- conversion of adsorbed NH2 and adsorbed oxygen into adsorbed NH and adsorbed OH on Ir(211): rev-vdW-DF2 (remark: the barrier may be too low, as DFT didn't follow the whole path; a much lower path may exist) N-H distance in the transition state (breaking bond) 1.41 Å, H-O distance in the transition state (forming bond) 1.14 Å, magnitude of the transition state's imaginary frequency (rigid slab) 863 cm-1, net Bader charge on the adsorbate in the transition state -0.86 e, zero-point correction to the forward barrier -0.14 eV
- reaction Ti(NH2)CpCl* → TiCp(NH)Cl* + H* on N/Ti-terminated TiN(100): rev-vdW-DF2 N-H distance in the transition state (breaking bond) 1.39 Å, magnitude of the transition state's imaginary frequency (rigid slab) 1432 cm-1, net Bader charge on the adsorbate in the transition state -0.08 e, zero-point correction to the forward barrier -0.15 eV
- NH3* → NH2* + H* on Mo(110) precovered with 8.0 O/nm², supercell area of 1.12 nm²: rev-vdW-DF2 N-H distance in the transition state (breaking bond) 1.39 Å, magnitude of the transition state's imaginary frequency (rigid slab) 1316 cm-1, net Bader charge on the adsorbate in the transition state -0.24 e, zero-point correction to the forward barrier -0.17 eV
- the reaction MoO(NH)* → MoON* + H* on Mo/N-terminated β-Mo2N(001): rev-vdW-DF2 N-H distance in the transition state (breaking bond) 1.54 Å, magnitude of the transition state's imaginary frequency (rigid slab) 1323 cm-1, net Bader charge on the adsorbate in the transition state -1.14 e, zero-point correction to the forward barrier -0.17 eV
- Ta(NH)F4_ads → Ta(HF)NF3_ads on TaN(10-11) (ε phase, N surface termination): rev-vdW-DF2 N-H distance in the transition state (breaking bond) 1.40 Å, F-H distance in the transition state (forming bond) 1.11 Å, magnitude of the transition state's imaginary frequency (rigid slab) 525 cm-1, net Bader charge on the adsorbate in the transition state -0.90 e, zero-point correction to the forward barrier -0.15 eV
- the reaction CNH* → CN* + H* on Hf/N-terminated HfN(100): rev-vdW-DF2 N-H distance in the transition state (breaking bond) 1.35 Å, magnitude of the transition state's imaginary frequency (rigid slab) 1009 cm-1, net Bader charge on the adsorbate in the transition state -1.00 e, zero-point correction to the forward barrier -0.18 eV